Relaxed structures from a DFT study of the etch step *OH + *OH → *O + H2O(g) (H2O forming from OH and a neighbouring OH; once the site has reacted with 2 HBr) on bare bixbyite Y2O3(111)

They can include metastable forms, forms that only their symmetry keeps from distorting, and reference structures, such as a clean host or a free molecule. Many lattices were held, and may come from another functional. Learned potentials proposed many of the starting structures, and made any amorphous part.

A slab (2 Br, 2 H, 72 O and 48 Y atoms), relaxed in r2SCAN+rVV10 with the first 40 atoms held:
124
Lattice="14.9658 0 0 -7.4829 12.9608 0 0 0 22.5" pbc="T T F"
O -0.028 6.558 6
O -1.793 9.699 6
O 1.81 9.658 6
O 3.585 6.307 6.317
O -3.818 6.697 6.316
O 0.222 12.912 6.317
O 9.199 3.11 6.449
O 7.665 6.412 6.45
O 10.955 0.029 6.457
O 5.573 3.434 6.451
O 2.027 3.454 6.459
O 9.457 9.473 6.458
Y -0.003 8.639 6.75
Y 7.278 2.026 6.811
Y 9.565 5.29 6.811
Y 5.596 5.64 6.811
Y -1.866 5.791 6.893
Y 3.394 8.45 6.894
Y -1.538 11.675 6.894
Y 11.103 2.109 7.04
Y 3.754 2.286 7.041
Y 1.62 5.534 7.039
Y 7.582 8.562 7.041
Y -3.504 8.785 7.039
Y 1.873 11.597 7.039
Y 0.318 2.337 7.259
Y -5.621 11.512 7.259
Y 5.294 12.068 7.259
O 1.976 0.774 7.368
O 13.301 1.325 7.368
O 7.161 10.857 7.368
O 5.379 0.816 7.641
O 11.563 4.25 7.64
O 5.496 7.889 7.642
O -0.355 4.382 7.806
O 3.86 10.463 7.806
O -3.515 11.071 7.805
O -1.696 7.598 8.076
O 1.743 7.694 8.076
O -0.058 10.624 8.076
O 7.548 2.295 8.965
O 5.686 5.279 8.972
O 9.21 5.406 8.973
O 10.997 1.899 9.207
O 3.627 2.475 9.212
O 7.822 8.574 9.215
O 1.992 5.134 9.363
O -4.053 8.655 9.37
O -5.804 11.662 9.448
O 2.042 12.144 9.352
O 5.532 12.152 9.437
O 0.276 2.089 9.454
Y 2.14 0.901 9.835
Y 5.607 1.34 9.817
Y 13.113 1.4 9.84
Y 11.011 4.16 9.81
Y 5.824 7.431 9.82
Y 7.184 10.663 9.808
Y -0.003 4.334 10.034
Y 7.474 4.321 10.011
Y -3.746 10.787 10.013
Y 3.733 10.812 10.017
Y 9.093 1.187 10.197
Y 3.937 4.485 10.216
Y 1.829 7.265 10.237
Y 9.383 7.286 10.21
Y -2.115 7.737 10.219
Y 0.3 10.934 10.213
O -0.294 6.508 10.647
O 2.013 9.496 10.609
O -1.723 9.937 10.59
O 12.936 3.473 10.701
O 5.48 9.46 10.682
O -3.43 12.952 10.689
O 7.16 0.073 10.847
O 11.332 6.151 10.826
O 3.954 6.722 10.852
O 5.77 3.234 11.046
O 9.277 3.386 11.044
O 7.408 6.36 11.057
O 13.158 0.851 12.003
O 1.709 1.015 12.003
O 7.576 10.982 11.99
O 0.325 4.203 12.224
O 3.749 11.144 12.235
O 9.503 0.789 12.316
O 3.408 4.313 12.33
O -4.019 10.594 12.278
O 9.574 7.844 12.387
O 0.26 10.697 12.539
O 1.637 7.437 12.568
O -1.979 7.855 12.709
Y -1.851 10.075 12.772
Y -0.246 6.263 12.889
Y 2.19 9.601 12.851
Y 5.591 9.892 12.909
Y -3.876 12.882 12.92
Y -1.659 3.103 12.997
Y 11.228 6.354 12.999
Y 7.491 0.014 13.095
Y -0.016 0.105 13.068
Y 3.714 6.455 13.099
Y 9.018 9.833 13.112
Y 11.382 0.191 13.231
Y 9.341 3.022 13.212
Y 5.4 3.34 13.213
Y 7.64 6.573 13.226
Y 1.864 2.958 13.282
O 4.04 8.568 13.528
O 7.306 2.209 13.559
O -2.05 5.163 13.563
O 9.367 5.223 13.582
O 5.734 5.513 13.57
O -1.951 12.14 13.564
O 3.811 1.928 13.746
O 11.348 2.335 13.726
O 7.266 8.682 13.741
O -0.017 2.011 14.024
O -5.705 11.914 14.243
O 5.744 11.896 14.227
Br 1.761 5.333 15.131
Br 2.019 11.837 15.131
H 5.733 11.78 15.183
H -5.66 12.13 15.18

A slab (2 Br, 2 H, 72 O and 48 Y atoms), relaxed in r2SCAN+rVV10 with the first 40 atoms held:
124
Lattice="14.9658 0 0 -7.4829 12.9608 0 0 0 22.5" pbc="T T F"
O -0.028 6.558 6
O -1.793 9.699 6
O 1.81 9.658 6
O 3.585 6.307 6.317
O -3.818 6.697 6.316
O 0.222 12.912 6.317
O 9.199 3.11 6.449
O 7.665 6.412 6.45
O 10.955 0.029 6.457
O 5.573 3.434 6.451
O 2.027 3.454 6.459
O 9.457 9.473 6.458
Y -0.003 8.639 6.75
Y 7.278 2.026 6.811
Y 9.565 5.29 6.811
Y 5.596 5.64 6.811
Y -1.866 5.791 6.893
Y 3.394 8.45 6.894
Y -1.538 11.675 6.894
Y 11.103 2.109 7.04
Y 3.754 2.286 7.041
Y 1.62 5.534 7.039
Y 7.582 8.562 7.041
Y -3.504 8.785 7.039
Y 1.873 11.597 7.039
Y 0.318 2.337 7.259
Y -5.621 11.512 7.259
Y 5.294 12.068 7.259
O 1.976 0.774 7.368
O 13.301 1.325 7.368
O 7.161 10.857 7.368
O 5.379 0.816 7.641
O 11.563 4.25 7.64
O 5.496 7.889 7.642
O -0.355 4.382 7.806
O 3.86 10.463 7.806
O -3.515 11.071 7.805
O -1.696 7.598 8.076
O 1.743 7.694 8.076
O -0.058 10.624 8.076
O 7.543 2.288 8.969
O 5.668 5.272 8.974
O 9.202 5.386 8.968
O 11.002 1.898 9.213
O 3.625 2.488 9.212
O 7.814 8.578 9.211
O 2.005 5.131 9.368
O -4.062 8.657 9.35
O -5.812 11.668 9.438
O 2.036 12.123 9.367
O 5.53 12.147 9.449
O 0.28 2.097 9.453
Y 2.141 0.886 9.796
Y 5.607 1.334 9.817
Y 11.012 4.179 9.829
Y 5.851 7.443 9.802
Y 7.197 10.666 9.848
Y 13.109 1.397 9.85
Y -0.003 4.328 10.021
Y 7.476 4.316 10.009
Y -3.748 10.786 10.013
Y 3.727 10.802 10.026
Y 9.096 1.177 10.198
Y 3.944 4.481 10.223
Y 1.83 7.262 10.217
Y 9.386 7.28 10.199
Y -2.144 7.754 10.214
Y 0.268 10.914 10.239
O -0.271 6.52 10.583
O -1.75 9.958 10.612
O 4.04 0.008 10.667
O 12.95 3.48 10.711
O 2 9.466 10.653
O 5.48 9.455 10.695
O 7.159 0.065 10.849
O 11.318 6.163 10.85
O 3.965 6.742 10.829
O 9.27 3.379 11.041
O 7.389 6.341 11.046
O 5.746 3.237 11.055
O 13.157 0.86 12.016
O 1.682 1.013 11.96
O 7.584 10.992 12.035
O 0.338 4.248 12.243
O -4.055 10.634 12.229
O 3.733 11.146 12.242
O 9.5 0.792 12.318
O 9.515 7.843 12.317
O 3.38 4.378 12.396
O -1.929 7.842 12.539
O 0.226 10.666 12.577
O 1.662 7.348 12.712
Y -0.321 6.324 12.773
Y 2.18 9.613 12.884
Y 5.624 9.917 12.918
Y -1.938 10.053 12.852
Y -3.887 12.863 12.897
Y -1.672 3.136 13.006
Y 3.83 6.525 13
Y 7.486 0 13.093
Y -0.027 0.084 13.09
Y 1.856 2.868 13.139
Y 11.213 6.478 13.098
Y 11.376 0.199 13.232
Y 9.346 3.039 13.209
Y 5.414 3.334 13.222
Y 7.67 6.584 13.213
Y 9.093 9.783 13.219
O -1.966 12.168 13.531
O 7.306 2.213 13.561
O -2.051 5.206 13.571
O 9.385 5.234 13.565
O 5.752 5.509 13.582
O 4.047 8.602 13.551
O 3.793 1.94 13.72
O 11.351 2.345 13.729
O 7.249 8.671 13.73
O 0.009 2.047 14.013
O 5.728 11.918 14.248
O -5.709 11.982 14.229
Br -3.8 8.803 15.128
Br 2.021 11.837 15.137
H 5.714 11.791 15.202
H -5.565 12.09 15.174

A slab (2 Br, 2 H, 72 O and 48 Y atoms), relaxed in r2SCAN+rVV10 with the first 40 atoms held:
124
Lattice="14.9658 0 0 -7.4829 12.9608 0 0 0 22.5" pbc="T T F"
O -0.028 6.558 6
O -1.793 9.699 6
O 1.81 9.658 6
O 3.585 6.307 6.317
O -3.818 6.697 6.316
O 0.222 12.912 6.317
O 9.199 3.11 6.449
O 7.665 6.412 6.45
O 10.955 0.029 6.457
O 5.573 3.434 6.451
O 2.027 3.454 6.459
O 9.457 9.473 6.458
Y -0.003 8.639 6.75
Y 7.278 2.026 6.811
Y 9.565 5.29 6.811
Y 5.596 5.64 6.811
Y -1.866 5.791 6.893
Y 3.394 8.45 6.894
Y -1.538 11.675 6.894
Y 11.103 2.109 7.04
Y 3.754 2.286 7.041
Y 1.62 5.534 7.039
Y 7.582 8.562 7.041
Y -3.504 8.785 7.039
Y 1.873 11.597 7.039
Y 0.318 2.337 7.259
Y -5.621 11.512 7.259
Y 5.294 12.068 7.259
O 1.976 0.774 7.368
O 13.301 1.325 7.368
O 7.161 10.857 7.368
O 5.379 0.816 7.641
O 11.563 4.25 7.64
O 5.496 7.889 7.642
O -0.355 4.382 7.806
O 3.86 10.463 7.806
O -3.515 11.071 7.805
O -1.696 7.598 8.076
O 1.743 7.694 8.076
O -0.058 10.624 8.076
O 7.555 2.287 8.968
O 5.671 5.275 8.977
O 9.201 5.383 8.964
O 10.997 1.904 9.206
O 3.627 2.487 9.214
O 7.819 8.577 9.212
O 2.005 5.131 9.368
O -4.065 8.655 9.355
O -5.808 11.67 9.434
O 2.033 12.121 9.365
O 0.288 2.101 9.457
O 5.535 12.156 9.45
Y 2.139 0.885 9.798
Y 5.629 1.343 9.802
Y 13.102 1.415 9.825
Y 11.009 4.17 9.825
Y 5.846 7.457 9.814
Y 7.191 10.665 9.851
Y -0.003 4.332 10.021
Y 7.477 4.31 10.012
Y -3.759 10.783 10.011
Y 3.727 10.797 10.039
Y 9.11 1.167 10.222
Y 3.944 4.482 10.227
Y 1.831 7.263 10.219
Y 9.381 7.264 10.176
Y -2.143 7.756 10.215
Y 0.271 10.915 10.238
O 4.069 0.004 10.632
O -0.278 6.525 10.59
O 1.988 9.456 10.642
O -1.766 9.957 10.62
O -2.016 3.504 10.696
O 5.49 9.474 10.705
O 11.32 6.158 10.847
O 3.965 6.743 10.832
O 7.162 0.067 10.855
O 9.275 3.38 11.047
O 7.394 6.339 11.044
O 5.749 3.234 11.059
O 13.148 0.937 11.97
O 1.723 0.956 11.985
O 7.667 10.976 12.029
O 0.337 4.241 12.245
O 3.668 11.138 12.23
O 9.514 0.79 12.336
O 9.538 7.819 12.305
O -4.076 10.691 12.27
O 3.383 4.369 12.396
O -1.955 7.846 12.574
O 0.214 10.654 12.563
O 1.659 7.333 12.708
Y -0.318 6.319 12.776
Y -3.798 12.916 12.819
Y 2.177 9.612 12.89
Y -1.925 10.066 12.851
Y 14.788 0.059 13.039
Y -1.673 3.123 13.007
Y 3.826 6.535 13.006
Y 5.612 9.983 13.004
Y 1.85 2.841 13.126
Y 11.218 6.432 13.071
Y 9.071 9.694 13.146
Y 0.042 12.959 13.105
Y 9.37 3.002 13.216
Y 5.419 3.336 13.229
Y 7.656 6.548 13.215
Y 11.441 0.131 13.314
O -1.943 12.171 13.547
O 7.308 2.21 13.567
O -2.047 5.201 13.581
O 9.393 5.222 13.568
O 5.747 5.501 13.593
O 4.03 8.603 13.565
O 3.796 1.941 13.741
O 11.373 2.33 13.748
O 7.26 8.635 13.715
O 0.022 2.012 14.008
O 5.739 11.935 14.025
O -5.298 11.968 14.698
H -4.727 11.288 15.132
Br 1.956 11.802 15.144
Br -3.867 9.047 15.206
H -5.588 12.553 15.413

A slab (2 Br, 71 O and 48 Y atoms), relaxed in r2SCAN+rVV10 with the first 40 atoms held:
121
Lattice="14.9658 0 0 -7.4829 12.9608 0 0 0 22.5" pbc="T T F"
O -0.028 6.558 6
O -1.793 9.699 6
O 1.81 9.658 6
O 3.585 6.307 6.317
O -3.818 6.697 6.316
O 0.222 12.912 6.317
O 9.199 3.11 6.449
O 7.665 6.412 6.45
O 10.955 0.029 6.457
O 5.573 3.434 6.451
O 2.027 3.454 6.459
O 9.457 9.473 6.458
Y -0.003 8.639 6.75
Y 7.278 2.026 6.811
Y 9.565 5.29 6.811
Y 5.596 5.64 6.811
Y -1.866 5.791 6.893
Y 3.394 8.45 6.894
Y -1.538 11.675 6.894
Y 11.103 2.109 7.04
Y 3.754 2.286 7.041
Y 1.62 5.534 7.039
Y 7.582 8.562 7.041
Y -3.504 8.785 7.039
Y 1.873 11.597 7.039
Y 0.318 2.337 7.259
Y -5.621 11.512 7.259
Y 5.294 12.068 7.259
O 1.976 0.774 7.368
O 13.301 1.325 7.368
O 7.161 10.857 7.368
O 5.379 0.816 7.641
O 11.563 4.25 7.64
O 5.496 7.889 7.642
O -0.355 4.382 7.806
O 3.86 10.463 7.806
O -3.515 11.071 7.805
O -1.696 7.598 8.076
O 1.743 7.694 8.076
O -0.058 10.624 8.076
O 7.533 2.294 8.964
O 5.663 5.261 8.967
O 9.201 5.389 8.969
O 11.004 1.894 9.217
O 3.628 2.493 9.203
O 7.81 8.576 9.209
O -4.058 8.659 9.345
O 2.006 5.133 9.371
O -5.823 11.665 9.448
O 2.041 12.127 9.371
O 5.524 12.142 9.448
O 0.271 2.087 9.451
Y 2.158 0.891 9.781
Y 5.591 1.327 9.827
Y 11.015 4.187 9.832
Y 5.854 7.409 9.779
Y 7.193 10.663 9.829
Y 13.11 1.388 9.874
Y 0.002 4.321 10.028
Y 7.476 4.321 10.009
Y -3.736 10.79 10.024
Y 3.726 10.82 10.024
Y 9.077 1.193 10.163
Y 3.941 4.475 10.226
Y 1.832 7.263 10.22
Y 9.392 7.296 10.218
Y -2.142 7.756 10.212
Y 0.266 10.914 10.246
O -0.265 6.517 10.577
O 5.446 9.413 10.634
O -1.73 9.955 10.607
O 4.027 0.005 10.672
O 12.953 3.466 10.721
O 2.026 9.483 10.678
O 7.156 0.063 10.842
O 11.32 6.165 10.849
O 3.968 6.735 10.834
O 9.266 3.383 11.035
O 7.385 6.342 11.048
O 5.744 3.237 11.053
O 1.704 1.115 11.921
O 7.425 10.993 12.035
O 13.13 0.825 12.066
O -4.02 10.583 12.21
O 9.478 0.803 12.28
O 0.339 4.255 12.251
O 9.508 7.858 12.324
O 3.844 11.143 12.319
O 3.378 4.382 12.394
O -1.921 7.839 12.525
O 0.247 10.679 12.587
O 1.653 7.36 12.711
Y -0.33 6.325 12.774
Y 5.628 9.762 12.782
Y 2.182 9.603 12.904
Y -1.944 10.046 12.861
Y 0.153 0.11 13.024
Y -1.668 3.135 13.018
Y 3.82 6.498 13.006
Y -3.937 12.836 12.983
Y 7.447 0 13.091
Y -3.755 6.509 13.105
Y 11.279 0.272 13.169
Y 1.871 2.905 13.185
Y 9.321 3.085 13.209
Y 5.415 3.335 13.223
Y 7.688 6.61 13.218
Y 9.102 9.894 13.279
O -1.965 12.152 13.548
O 7.308 2.216 13.556
O -2.058 5.208 13.568
O 9.385 5.249 13.575
O 5.756 5.518 13.57
O 4.032 8.57 13.559
O 3.8 1.962 13.726
O 11.317 2.372 13.725
O 7.252 8.688 13.737
O 0.005 2.05 14.003
O -5.732 11.992 13.978
Br -3.758 8.778 15.117
Br 2.09 11.888 15.131

A slab (2 Br, 71 O and 48 Y atoms), relaxed in r2SCAN+rVV10 with the first 40 atoms held:
121
Lattice="14.9658 0 0 -7.4829 12.9608 0 0 0 22.5" pbc="T T F"
O -0.028 6.558 6
O -1.793 9.699 6
O 1.81 9.658 6
O 3.585 6.307 6.317
O -3.818 6.697 6.316
O 0.222 12.912 6.317
O 9.199 3.11 6.449
O 7.665 6.412 6.45
O 10.955 0.029 6.457
O 5.573 3.434 6.451
O 2.027 3.454 6.459
O 9.457 9.473 6.458
Y -0.003 8.639 6.75
Y 7.278 2.026 6.811
Y 9.565 5.29 6.811
Y 5.596 5.64 6.811
Y -1.866 5.791 6.893
Y 3.394 8.45 6.894
Y -1.538 11.675 6.894
Y 11.103 2.109 7.04
Y 3.754 2.286 7.041
Y 1.62 5.534 7.039
Y 7.582 8.562 7.041
Y -3.504 8.785 7.039
Y 1.873 11.597 7.039
Y 0.318 2.337 7.259
Y -5.621 11.512 7.259
Y 5.294 12.068 7.259
O 1.976 0.774 7.368
O 13.301 1.325 7.368
O 7.161 10.857 7.368
O 5.379 0.816 7.641
O 11.563 4.25 7.64
O 5.496 7.889 7.642
O -0.355 4.382 7.806
O 3.86 10.463 7.806
O -3.515 11.071 7.805
O -1.696 7.598 8.076
O 1.743 7.694 8.076
O -0.058 10.624 8.076
O 7.554 2.285 8.967
O 5.69 5.273 8.968
O 9.216 5.405 8.978
O 10.995 1.891 9.216
O 3.625 2.478 9.206
O 7.816 8.579 9.221
O 0.277 2.088 9.444
O 1.997 5.126 9.353
O -4.039 8.655 9.367
O 2.041 12.149 9.362
O 5.515 12.15 9.439
O -5.808 11.653 9.46
Y 2.142 0.897 9.849
Y 5.573 1.345 9.807
Y 13.132 1.4 9.838
Y 11.017 4.165 9.814
Y 5.828 7.423 9.815
Y 7.176 10.666 9.828
Y -0.002 4.326 10.033
Y 7.478 4.325 10.008
Y -3.733 10.793 10.025
Y 3.738 10.816 10.013
Y 9.089 1.197 10.198
Y 3.941 4.482 10.213
Y 1.826 7.233 10.218
Y 9.39 7.303 10.23
Y -2.112 7.739 10.222
Y 0.304 10.933 10.201
O -0.299 6.499 10.631
O 1.998 9.49 10.585
O -1.676 9.939 10.61
O 12.942 3.467 10.693
O 5.439 9.444 10.668
O -3.437 12.949 10.69
O 7.137 0.069 10.815
O 11.338 6.151 10.832
O 3.954 6.717 10.843
O 5.774 3.23 11.043
O 9.276 3.368 11.05
O 7.41 6.353 11.053
O 13.178 0.845 12.005
O 1.708 1.087 11.987
O 7.45 10.998 12.004
O 0.329 4.216 12.217
O -3.975 10.523 12.238
O 3.412 4.323 12.323
O 3.723 11.143 12.285
O 9.448 0.75 12.373
O 9.577 7.839 12.396
O 1.631 7.411 12.527
O -1.958 7.854 12.71
O 0.326 10.762 12.662
Y 2.179 9.527 12.771
Y -1.86 10.07 12.791
Y -0.254 6.254 12.885
Y 5.584 9.823 12.894
Y 7.353 0.08 12.994
Y -1.63 3.112 12.999
Y 11.224 6.375 13.008
Y -3.959 12.845 13.001
Y 11.425 0.267 13.105
Y 3.72 6.433 13.098
Y 9.01 9.932 13.139
Y 0.127 0.097 13.163
Y 9.325 3.05 13.219
Y 5.384 3.354 13.213
Y 7.658 6.591 13.222
Y 1.874 2.974 13.297
O 3.998 8.548 13.533
O 7.293 2.229 13.578
O -2.051 5.165 13.562
O 9.375 5.222 13.59
O 5.734 5.527 13.562
O -1.976 12.118 13.59
O 3.82 1.944 13.74
O 11.332 2.355 13.689
O 7.25 8.676 13.701
O -0.005 2.062 14.023
O -5.697 11.921 14.005
Br 1.754 5.379 15.128
Br 5.558 11.87 15.069

A slab (2 Br, 71 O and 48 Y atoms), relaxed in r2SCAN+rVV10 with the first 40 atoms held:
121
Lattice="14.9658 0 0 -7.4829 12.9608 0 0 0 22.5" pbc="T T F"
O -0.028 6.558 6
O -1.793 9.699 6
O 1.81 9.658 6
O 3.585 6.307 6.317
O -3.818 6.697 6.316
O 0.222 12.912 6.317
O 9.199 3.11 6.449
O 7.665 6.412 6.45
O 10.955 0.029 6.457
O 5.573 3.434 6.451
O 2.027 3.454 6.459
O 9.457 9.473 6.458
Y -0.003 8.639 6.75
Y 7.278 2.026 6.811
Y 9.565 5.29 6.811
Y 5.596 5.64 6.811
Y -1.866 5.791 6.893
Y 3.394 8.45 6.894
Y -1.538 11.675 6.894
Y 11.103 2.109 7.04
Y 3.754 2.286 7.041
Y 1.62 5.534 7.039
Y 7.582 8.562 7.041
Y -3.504 8.785 7.039
Y 1.873 11.597 7.039
Y 0.318 2.337 7.259
Y -5.621 11.512 7.259
Y 5.294 12.068 7.259
O 1.976 0.774 7.368
O 13.301 1.325 7.368
O 7.161 10.857 7.368
O 5.379 0.816 7.641
O 11.563 4.25 7.64
O 5.496 7.889 7.642
O -0.355 4.382 7.806
O 3.86 10.463 7.806
O -3.515 11.071 7.805
O -1.696 7.598 8.076
O 1.743 7.694 8.076
O -0.058 10.624 8.076
O 7.556 2.275 8.972
O 5.673 5.274 8.975
O 9.201 5.384 8.967
O 10.993 1.895 9.211
O 3.624 2.485 9.215
O 7.815 8.586 9.219
O 0.29 2.1 9.446
O 2.016 5.121 9.352
O -4.055 8.664 9.359
O -5.806 11.667 9.442
O 2.028 12.121 9.372
O 5.523 12.15 9.455
Y 2.132 0.879 9.821
Y 5.594 1.349 9.797
Y 13.119 1.416 9.811
Y 11.011 4.182 9.827
Y 5.852 7.46 9.814
Y 7.202 10.67 9.894
Y 0 4.323 10.013
Y 7.479 4.315 10.006
Y -3.753 10.788 10.029
Y 3.733 10.795 10.029
Y 9.109 1.174 10.218
Y 3.949 4.481 10.227
Y 1.829 7.225 10.198
Y 9.388 7.279 10.194
Y -2.139 7.755 10.219
Y 0.269 10.911 10.223
O -0.274 6.509 10.565
O 1.959 9.441 10.606
O 4.055 0.006 10.663
O -2.013 3.502 10.674
O 5.473 9.477 10.721
O -1.736 9.976 10.652
O 7.141 0.062 10.824
O 11.322 6.166 10.839
O 3.971 6.745 10.827
O 9.275 3.359 11.048
O 7.391 6.334 11.041
O 5.753 3.237 11.053
O 13.176 0.934 11.948
O 1.686 0.968 11.99
O 7.648 10.975 12.069
O 0.347 4.241 12.222
O 3.602 11.128 12.241
O 9.519 7.816 12.315
O -4.066 10.641 12.267
O 9.462 0.745 12.385
O 3.38 4.384 12.396
O -1.907 7.84 12.522
O 1.668 7.304 12.663
O 0.279 10.709 12.715
Y -0.319 6.306 12.759
Y 2.162 9.523 12.792
Y -1.952 10.045 12.89
Y -3.871 12.886 12.886
Y 7.404 0.058 12.998
Y -1.669 3.143 12.984
Y 3.846 6.528 13.002
Y 5.609 9.983 13.024
Y 1.839 2.839 13.139
Y 11.219 6.46 13.099
Y 14.826 0.05 13.172
Y 11.512 0.186 13.153
Y 9.36 3.022 13.219
Y 5.405 3.353 13.22
Y 7.668 6.563 13.212
Y 9.085 9.711 13.24
O -1.974 12.162 13.535
O 7.297 2.224 13.579
O -2.043 5.207 13.564
O 9.395 5.214 13.561
O 5.75 5.513 13.59
O 4.001 8.608 13.593
O 3.814 1.949 13.684
O 11.36 2.329 13.716
O 7.237 8.632 13.719
O -0.022 2.076 13.988
O 5.641 11.953 14.021
Br -3.725 8.681 15.11
Br -5.641 12.011 15.077

A slab (2 Br, 71 O and 48 Y atoms), relaxed in r2SCAN+rVV10 with the first 40 atoms held:
121
Lattice="14.9658 0 0 -7.4829 12.9608 0 0 0 22.5" pbc="T T F"
O -0.028 6.558 6
O -1.793 9.699 6
O 1.81 9.658 6
O 3.585 6.307 6.317
O -3.818 6.697 6.316
O 0.222 12.912 6.317
O 9.199 3.11 6.449
O 7.665 6.412 6.45
O 10.955 0.029 6.457
O 5.573 3.434 6.451
O 2.027 3.454 6.459
O 9.457 9.473 6.458
Y -0.003 8.639 6.75
Y 7.278 2.026 6.811
Y 9.565 5.29 6.811
Y 5.596 5.64 6.811
Y -1.866 5.791 6.893
Y 3.394 8.45 6.894
Y -1.538 11.675 6.894
Y 11.103 2.109 7.04
Y 3.754 2.286 7.041
Y 1.62 5.534 7.039
Y 7.582 8.562 7.041
Y -3.504 8.785 7.039
Y 1.873 11.597 7.039
Y 0.318 2.337 7.259
Y -5.621 11.512 7.259
Y 5.294 12.068 7.259
O 1.976 0.774 7.368
O 13.301 1.325 7.368
O 7.161 10.857 7.368
O 5.379 0.816 7.641
O 11.563 4.25 7.64
O 5.496 7.889 7.642
O -0.355 4.382 7.806
O 3.86 10.463 7.806
O -3.515 11.071 7.805
O -1.696 7.598 8.076
O 1.743 7.694 8.076
O -0.058 10.624 8.076
O 7.559 2.286 8.966
O 5.67 5.274 8.976
O 9.198 5.377 8.96
O 10.995 1.904 9.203
O 3.626 2.485 9.214
O 7.82 8.58 9.211
O 2.008 5.13 9.364
O -4.067 8.66 9.356
O -5.808 11.673 9.437
O 2.032 12.117 9.367
O 0.29 2.097 9.46
O 5.541 12.154 9.452
Y 2.136 0.887 9.795
Y 5.64 1.349 9.792
Y 13.097 1.416 9.817
Y 11.01 4.174 9.826
Y 5.845 7.456 9.814
Y 7.197 10.664 9.866
Y -0.001 4.334 10.021
Y 7.477 4.309 10.011
Y -3.769 10.778 10.015
Y 3.727 10.797 10.042
Y 9.112 1.166 10.221
Y 3.944 4.482 10.229
Y 1.833 7.263 10.218
Y 9.381 7.257 10.163
Y -2.142 7.755 10.218
Y 0.266 10.914 10.242
O 4.081 0.004 10.613
O -0.274 6.523 10.584
O 1.986 9.456 10.643
O -1.784 9.969 10.636
O -2.015 3.503 10.69
O 5.495 9.475 10.712
O 11.321 6.162 10.84
O 3.967 6.742 10.833
O 7.163 0.068 10.854
O 9.276 3.379 11.044
O 7.392 6.336 11.038
O 5.75 3.233 11.057
O 1.734 0.932 11.999
O 13.122 0.936 11.958
O 7.684 10.971 12.057
O 0.345 4.242 12.238
O 3.667 11.135 12.232
O 9.516 0.787 12.333
O 9.529 7.811 12.278
O -4.102 10.737 12.315
O 3.381 4.366 12.396
O -1.937 7.844 12.548
O 0.211 10.644 12.567
O 1.662 7.331 12.705
Y -0.314 6.318 12.773
Y -3.742 12.943 12.767
Y 2.178 9.609 12.893
Y -1.927 10.059 12.873
Y 14.757 0.076 13.018
Y -1.686 3.132 12.998
Y 3.824 6.534 13.007
Y 5.617 9.979 13.012
Y 1.846 2.837 13.132
Y 11.224 6.447 13.089
Y 0.056 12.957 13.109
Y 9.37 3.006 13.215
Y 5.423 3.339 13.228
Y 7.651 6.535 13.21
Y 9.089 9.642 13.166
Y 11.43 0.128 13.322
O -1.925 12.173 13.538
O 7.311 2.207 13.565
O -2.046 5.206 13.57
O 9.392 5.221 13.55
O 5.745 5.498 13.593
O 4.032 8.6 13.566
O 3.804 1.942 13.724
O 11.367 2.328 13.746
O 7.259 8.618 13.72
O -0.002 2.025 13.972
O 5.734 11.937 14.02
Br -3.848 8.831 15.118
Br 1.954 11.796 15.144
